1. tetragonal GaHf2Sb3 in P-4m2, neutral Sb on the Hf site, 24-atom host supercell, chemical potentials taken from the elemental phases: DFT (PBE) (remark: doubtful: it includes the strain energy of another functional's geometry) ΔEf 3.42 eV